Simulation summary

LiNbO3-type zinc tin trioxide, Cr_Sn by r2SCAN with HSE06 band edges → (2+/+) CTL above the VBM 1.25 eV, (2+/+) CTL below the CBM 1.90 eV, (+/0) CTL above the VBM 1.46 eV, (+/0) CTL below the CBM 1.68 eV, (0/−) CTL above the VBM 2.10 eV, (0/−) CTL below the CBM 1.04 eV
Be2Si2As3P (C2), v_P by r2SCAN with HSE06 band edges → (+/0) CTL above the VBM 0.95 eV, (+/0) CTL below the CBM 0.66 eV, (0/−) CTL above the VBM 1.49 eV, (0/−) CTL below the CBM 0.11 eV